Calculated properties

According to r2SCAN+rVV10, Pm-3m MgPd(111) on I4/mmm NbPd3(101) has a work per unit area to separate the interface into two free surfaces of 3.75 J/m², a minimum distance across the interface d_min of 2.51 Å and a ΔΦ (MgPd relative to NbPd3) of -0.203 eV.
According to r2SCAN+rVV10, the orthorhombic ZnGeN2(010)/cubic ZnSe(110) interface has a work per unit area to separate the interface into two free surfaces of 0.856 J/m², a minimum distance across the interface d_min of 2.00 Å and an interface dipole (ID) of 0.0294 eV.
At the r2SCAN+rVV10 level, bilayer TaOsTe4 (remark: this method failed a lab check: work of separation) shows an energy per unit area required to separate the layers of 0.361 J/m².
According to r2SCAN+rVV10, CoAl(110) in contact with HfN(110) has a reversible work per unit area to separate the interface into two free surfaces of 3.43 J/m², an adhesion work (no more than twice the surface energy of the metal) of 3.43 J/m², a contact angle of 73.6 ° and a film–substrate separation of 2.20 Å.
According to r2SCAN+rVV10, the cubic HfN(100)/monoclinic AlNbO4(110) interface (remark: this method failed a lab check: work of separation) has a work per unit area to separate the interface into two free surfaces of 1.89 J/m².
According to r2SCAN+rVV10, the orthorhombic Bi2Al4O9(100)/cubic SrO(100) interface, coincidence cell 2 has a work per unit area to separate the interface into two free surfaces of 0.238 J/m², a minimum distance across the interface d_min of 2.25 Å and an interface dipole (ID) of 0.779 eV.
At the r2SCAN+rVV10 level, the tetragonal ZnGeAs2(101)/cubic InP(110) interface shows a work per unit area to separate the interface into two free surfaces of 0.891 J/m², a minimum distance across the interface d_min of 2.26 Å and an interface dipole (ID) of -0.0755 eV.
At the r2SCAN+rVV10 level, the tetragonal InBi(001)/cubic LaMg(111) interface, coincidence cell 3 shows a work per unit area to separate the interface into two free surfaces of 2.20 J/m², a minimum distance across the interface d_min of 3.09 Å and a ΔΦ (InBi relative to LaMg) of 1.85 eV.
According to r2SCAN+rVV10, Pm-3m PrMg(100) on P4/mmm PdHg(111) has a work per unit area to separate the interface into two free surfaces of 3.07 J/m², a minimum distance across the interface d_min of 2.71 Å and a ΔΦ (PrMg relative to PdHg) of -1.99 eV.
According to r2SCAN+rVV10, Cr(110) in contact with Ta-terminated Ta2AlC(0001) has a reversible work per unit area to separate the interface into two free surfaces of 4.64 J/m², an adhesion work (no more than twice the surface energy of the metal) of 4.64 J/m² and a film–substrate separation of 2.39 Å.
At the r2SCAN+rVV10 level, the cubic YbHg(110)/cubic ZnS(110) interface (remark: this method failed a lab check: work of separation) shows a work per unit area to separate the interface into two free surfaces of 1.54 J/m².
According to r2SCAN+rVV10, the cubic TaC(100)/orthorhombic Ag3Sn(001) interface has a work per unit area to separate the interface into two free surfaces of 1.40 J/m², a minimum distance across the interface d_min of 2.44 Å and a ΔΦ (TaC relative to Ag3Sn) of -0.788 eV.
At the r2SCAN+rVV10 level, the orthorhombic NiB(010)/tetragonal Hf2Ge(211) interface shows a work per unit area to separate the interface into two free surfaces of 3.31 J/m², a minimum distance across the interface d_min of 2.18 Å and a ΔΦ (NiB relative to Hf2Ge) of 0.867 eV.
At the r2SCAN+rVV10 level, the monoclinic Cu2SiSe3(010)/cubic Ge(110) interface shows a work per unit area to separate the interface into two free surfaces of 1.69 J/m², a minimum distance across the interface d_min of 2.31 Å and an interface dipole (ID) of 0.229 eV.
According to r2SCAN+rVV10, the cubic TiN(100)/orthorhombic YF3(010) interface (remark: this method failed a lab check: work of separation) has a work per unit area to separate the interface into two free surfaces of 0.461 J/m².
At the r2SCAN+rVV10 level, the hexagonal NiAs(10-10)/cubic VTc(110) interface shows a work per unit area to separate the interface into two free surfaces of 3.27 J/m², a minimum distance across the interface d_min of 2.40 Å and a ΔΦ (NiAs relative to VTc) of 0.302 eV.
At the r2SCAN+rVV10 level, Pt(001) in contact with tetragonal zirconia-type ZrO2(101) (remark: this method failed a lab check: a work of adhesion's change between two substrates) shows a reversible work per unit area to separate the interface into two free surfaces of 1.39 J/m², an adhesion work (no more than twice the surface energy of the metal) of 1.39 J/m² and a contact angle of 116 °.
According to r2SCAN+rVV10, Im-3m Na(110) on Pm-3m Ni3Ge(110) has a work per unit area to separate the interface into two free surfaces of 1.70 J/m², a minimum distance across the interface d_min of 2.74 Å and a ΔΦ (Na relative to Ni3Ge) of -1.41 eV.
According to r2SCAN+rVV10, the cubic Al(100)/cubic Nb3Al2C(100) interface has a work per unit area to separate the interface into two free surfaces of 3.28 J/m², a minimum distance across the interface d_min of 1.96 Å and a ΔΦ (Al relative to Nb3Al2C) of 0.254 eV.
At the r2SCAN+rVV10 level, Fm-3m Al(111) on Fm-3m Na2Se(111) (remark: this method failed a lab check: work of separation) shows a work per unit area to separate the interface into two free surfaces of 0.372 J/m².
According to r2SCAN+rVV10, the orthorhombic Nb3B4(001)/orthorhombic NiSi(011) interface has a work per unit area to separate the interface into two free surfaces of 4.12 J/m², a minimum distance across the interface d_min of 2.12 Å and a ΔΦ (Nb3B4 relative to NiSi) of -0.945 eV.
At the r2SCAN+rVV10 level, Fm-3m Ag(110) on F-43m TiCoSb(110), fit 3 (remark: this method failed a lab check: work of separation) shows a work per unit area to separate the interface into two free surfaces of 1.97 J/m².
According to r2SCAN+rVV10, Fdd2 PtF4(100) on P-3m1 HfS2(0001) has a work per unit area to separate the interface into two free surfaces of 0.307 J/m², a minimum distance across the interface d_min of 2.74 Å and an interface dipole (ID) of 2.91 eV.
According to r2SCAN+rVV10, the cubic KHgF3(110)/hexagonal MoTe2(0001) interface has a work per unit area to separate the interface into two free surfaces of 0.331 J/m², a minimum distance across the interface d_min of 2.93 Å and an interface dipole (ID) of 0.384 eV.
At the r2SCAN+rVV10 level, the trigonal SrZn2P2(0001)/cubic InP(111)B interface shows a work per unit area to separate the interface into two free surfaces of 1.15 J/m², a minimum distance across the interface d_min of 2.36 Å and an interface dipole (ID) of 0.292 eV.
According to r2SCAN+rVV10, the monoclinic SrNb2O6(010)/cubic AlP(110) interface has a work per unit area to separate the interface into two free surfaces of 0.934 J/m², a minimum distance across the interface d_min of 1.82 Å and an interface dipole (ID) of -1.27 eV.
At the r2SCAN+rVV10 level, the cubic HgF2(111)/rhombohedral RbErS2(0001) interface shows a work per unit area to separate the interface into two free surfaces of 0.698 J/m², a minimum distance across the interface d_min of 2.84 Å and an interface dipole (ID) of 4.35 eV.
According to r2SCAN+rVV10, the monoclinic NbSe3(001)/hexagonal Ru(0001) interface has a work per unit area to separate the interface into two free surfaces of 2.16 J/m² and a minimum distance across the interface d_min of 2.39 Å.
At the r2SCAN+rVV10 level, Cmm2 V2MoO8(010) on I41/amd TiO2(101), fit 2 shows a work per unit area to separate the interface into two free surfaces of 0.911 J/m², a minimum distance across the interface d_min of 1.86 Å and an interface dipole (ID) of 0.975 eV.
At the r2SCAN+rVV10 level, the hexagonal ThNi2(0001)/cubic Cu(110) interface shows a work per unit area to separate the interface into two free surfaces of 4.11 J/m², a minimum distance across the interface d_min of 2.41 Å and a ΔΦ (ThNi2 relative to Cu) of 0.254 eV.
According to r2SCAN+rVV10, Pm-3m LaPd3(100) on P4/nmm LaOBr(001) (remark: this method failed a lab check: work of separation) has a work per unit area to separate the interface into two free surfaces of 0.654 J/m².
According to r2SCAN+rVV10, the hexagonal NbN(10-10)/cubic RuAl(110) interface has a work per unit area to separate the interface into two free surfaces of 3.30 J/m², a minimum distance across the interface d_min of 1.98 Å and a ΔΦ (NbN relative to RuAl) of 0.811 eV.